DFT results

crystal	case	functional	remark	ΔE, separated reactants → adsorbed products [eV]
clean ruthenium (0001) surface	reaction Ru(tmm)(CO)3 → Ru(tmm)(CO)2* + CO* (Ru(tmm)(CO)3 = tricarbonyl(trimethylenemethane)ruthenium) at a full inhibitor layer of hexanethiol (bound by HexSH → C6H13S* + ½ H2; 5.7 per nm²), 1.57 nm² cell	rev-vdW-DF2//r²SCAN+rVV10	not checked against measurements; a spectator ligand has slipped on or left its metal; the inhibitors move aside, over an unknown barrier	1.67